Computed values

[PBE] Pt8GeSi7 [Pm], +2.4% (001) biaxial strain: density of electronic states g(E) within roughly 0.4 eV on either side of the Fermi level = 0.288 states/eV per atom, E_strained − E_unstrained = 14.37 meV per atom, average in-plane normal stress (+ tensile, − compressive) = 5.977 GPa
[PET-MAD-S 1.6 (machine-learned potential)] Sr4AlVO8 [C2/m]: frequency of the lowest Γ-point optical mode (negative values denote imaginary frequencies) = -233.5 cm⁻¹
[PBEsol] FePd [Pm-3m] (remark: not the ground state; without LO-TO splitting): highest-frequency Γ mode without LO–TO splitting = 183 cm⁻¹
[PW91] Fe2CuNi5 [Pmmm]: density of electronic states g(E) within roughly 0.2 eV on either side of the Fermi level = 0.746 states/eV per atom, degree of spin polarisation around EF = -53.24 %, highest spin moment of any atom = 2.921 Bohr magnetons